Calculated properties

Crystal, Theory, Electron barrier from the first layer into the second [eV], Hole barrier from the first layer into the second [eV], Calculated first layer's gap [eV], Calculated second layer's gap [eV]
InGaP (50% In)–In0.3125Al0.625Ga0.0625P heterointerface grown on GaAs(001), HSE06 + spin-orbit coupling, -0.142, 0.301, 1.94, 2.10